Calculations on Pd5AgAu6 [Cmmm] with r2SCAN meta-GGA yield an absorption cross section per unit volume of a small sphere in water from 400 to 700 nm of 20 μm²/μm³ and an absorption cross section per unit volume of a small sphere in water from 700 to 1350 nm of 5.5 μm²/μm³. Calculations on InVTi6 [#166] with r2SCAN meta-GGA yield an absorption cross section per unit volume of a small sphere in water from 400 to 700 nm of 12 μm²/μm³ and an absorption cross section per unit volume of a small sphere in water from 700 to 1350 nm of 4.6 μm²/μm³.